Computed values

iron (Fe) (Im-3m), decohesion at a (110) layer of palladium atoms substituting for iron, 4.55 Pd per nm² or 1 per 4 primitive cells of the plane, neutral cell, cut between atomic planes 1.97 Å apart / PBEsol / energy per unit area to pull the two half-crystals rigidly apart by 2.2 Å: 4.711 J m⁻² / decohesion energy for complete rigid separation: 5.139 J m⁻²
tantalum monocarbide (TaC) (Fm-3m), cleavage along the (110) plane, cut between atomic planes 1.58 Å apart, with Ta and C outermost on both sides / r2SCAN (remark: r2SCAN probably overstates the clean faces' magnetism) / energy per unit area to pull the two half-crystals rigidly apart by 1.05 Å: 4.468 J m⁻² / energy per unit area to pull the two half-crystals rigidly apart by 1.4 Å: 5.636 J m⁻² / energy per unit area to pull the two half-crystals rigidly apart by 1.9 Å: 6.654 J m⁻² / energy per unit area to pull the two half-crystals rigidly apart by 2.6 Å: 7.346 J m⁻² / energy per unit area to pull the two half-crystals rigidly apart by 3.6 Å: 7.711 J m⁻² / decohesion energy for complete rigid separation: 7.848 J m⁻²
aluminum nitride (AlN) (P6$_{3}$mc), cleavage fracture along a (10-10) sheet of He_i defects, wurtzite structure, 1.62 He per nm² or 1 per 4 primitive cells of the plane, neutral cell, cut between atomic planes 1.79 Å apart, with Al and N outermost on both sides / r2SCAN / energy per unit area to pull the two half-crystals rigidly apart by 0.25 Å: 0.557 J m⁻² / energy per unit area to pull the two half-crystals rigidly apart by 0.45 Å: 1.375 J m⁻² / energy per unit area to pull the two half-crystals rigidly apart by 0.65 Å: 2.222 J m⁻² / energy per unit area to pull the two half-crystals rigidly apart by 0.9 Å: 3.162 J m⁻² / energy per unit area to pull the two half-crystals rigidly apart by 1.4 Å: 4.470 J m⁻² / energy per unit area to pull the two half-crystals rigidly apart by 2.2 Å: 5.380 J m⁻²
Al3Sc (Pm-3m), cleavage on the (111) plane, L12 structure, cut between atomic planes 2.36 Å apart, with Al and Sc outermost on both sides / r2SCAN / energy per unit area to pull the two half-crystals rigidly apart by 1.4 Å: 2.043 J m⁻² / energy per unit area to pull the two half-crystals rigidly apart by 1.9 Å: 2.444 J m⁻² / energy per unit area to pull the two half-crystals rigidly apart by 2.6 Å: 2.691 J m⁻² / energy per unit area to pull the two half-crystals rigidly apart by 3.6 Å: 2.803 J m⁻² / decohesion energy for complete rigid separation: 2.836 J m⁻²
nickel monoaluminide (NiAl) (Pm-3m), cleavage along the (100) plane, cut between atomic planes 1.43 Å apart, with Ni outermost on one side and Al on the other / r2SCAN (remark: r2SCAN probably overstates the clean faces' magnetism) / energy per unit area to pull the two half-crystals rigidly apart by 1.05 Å: 2.494 J m⁻² / energy per unit area to pull the two half-crystals rigidly apart by 1.4 Å: 3.346 J m⁻² / energy per unit area to pull the two half-crystals rigidly apart by 1.9 Å: 4.226 J m⁻² / energy per unit area to pull the two half-crystals rigidly apart by 2.6 Å: 4.906 J m⁻² / energy per unit area to pull the two half-crystals rigidly apart by 3.6 Å: 5.249 J m⁻² / decohesion energy for complete rigid separation: 5.359 J m⁻²
copper (Cu) (Fm-3m), cleavage fracture along a (110) sheet of H_i defects, 2.77 H per nm² or 1 per 4 primitive cells of the plane, neutral cell, cut between atomic planes 1.26 Å apart / r2SCAN / energy per unit area to pull the two half-crystals rigidly apart by 0.25 Å: 0.247 J m⁻² / energy per unit area to pull the two half-crystals rigidly apart by 0.45 Å: 0.635 J m⁻² / energy per unit area to pull the two half-crystals rigidly apart by 0.56 Å: 0.870 J m⁻² / energy per unit area to pull the two half-crystals rigidly apart by 0.65 Å: 1.063 J m⁻² / energy per unit area to pull the two half-crystals rigidly apart by 0.9 Å: 1.567 J m⁻² / energy per unit area to pull the two half-crystals rigidly apart by 1.4 Å: 2.367 J m⁻²
molybdenum(IV) sulfide (MoS$_{2}$) (P6$_{3}$/mmc), cleavage along the (0001) plane, 2H polytype, cut between atomic planes 3.10 Å apart, with S outermost on both sides / r2SCAN+rVV10 / energy per unit area to pull the two half-crystals rigidly apart by 1.05 Å: 0.156 J m⁻² / energy per unit area to pull the two half-crystals rigidly apart by 1.4 Å: 0.206 J m⁻² / energy per unit area to pull the two half-crystals rigidly apart by 1.9 Å: 0.259 J m⁻² / energy per unit area to pull the two half-crystals rigidly apart by 2.6 Å: 0.305 J m⁻² / energy per unit area to pull the two half-crystals rigidly apart by 3.6 Å: 0.342 J m⁻² / decohesion energy for complete rigid separation: 0.396 J m⁻²
germanium (Ge) (Fd-3m), cleavage fracture along a (111) sheet of H_i defects, 3.58 H per nm² or 1 per 2 primitive cells of the plane, neutral cell, cut between atomic planes 2.46 Å apart / r2SCAN / decohesion energy for complete rigid separation: 1.269 J m⁻²
BN (F-43m), cleavage on the (110) plane, cut between atomic planes 1.28 Å apart, with B and N outermost on both sides / r2SCAN / energy per unit area to pull the two half-crystals rigidly apart by 1.4 Å: 8.557 J m⁻² / energy per unit area to pull the two half-crystals rigidly apart by 1.9 Å: 9.316 J m⁻² / energy per unit area to pull the two half-crystals rigidly apart by 2.6 Å: 9.661 J m⁻² / energy per unit area to pull the two half-crystals rigidly apart by 3.6 Å: 9.783 J m⁻² / decohesion energy for complete rigid separation: 9.799 J m⁻²
aluminum (Al) (Fm-3m), decohesion at a (111) layer of silicon atoms substituting for aluminum, 3.63 Si per nm² or 1 per 4 primitive cells of the plane, neutral cell, cut between atomic planes 2.30 Å apart / r2SCAN / decohesion energy for complete rigid separation: 1.812 J m⁻²
germanium monotelluride (GeTe) (R3m), cleavage along the (11-20) plane, polar rhombohedral structure, cut between atomic planes 2.09 Å apart, with Ge and Te outermost on both sides / r2SCAN / energy per unit area to pull the two half-crystals rigidly apart by 1.4 Å: 0.801 J m⁻² / energy per unit area to pull the two half-crystals rigidly apart by 1.9 Å: 0.952 J m⁻² / energy per unit area to pull the two half-crystals rigidly apart by 2.6 Å: 1.051 J m⁻² / energy per unit area to pull the two half-crystals rigidly apart by 3.6 Å: 1.093 J m⁻² / decohesion energy for complete rigid separation: 1.114 J m⁻²
cobalt (Co) (P6$_{3}$/mmc), decohesion at a (0001) layer of palladium atoms substituting for cobalt, 4.78 Pd per nm² or 1 per 4 primitive cells of the plane, neutral cell, cut between atomic planes 1.98 Å apart / PBEsol / energy per unit area to pull the two half-crystals rigidly apart by 0.25 Å: 0.401 J m⁻² / energy per unit area to pull the two half-crystals rigidly apart by 0.45 Å: 1.028 J m⁻² / energy per unit area to pull the two half-crystals rigidly apart by 0.52 Å: 1.266 J m⁻² / energy per unit area to pull the two half-crystals rigidly apart by 0.65 Å: 1.704 J m⁻² / energy per unit area to pull the two half-crystals rigidly apart by 0.9 Å: 2.480 J m⁻² / energy per unit area to pull the two half-crystals rigidly apart by 1.4 Å: 3.600 J m⁻²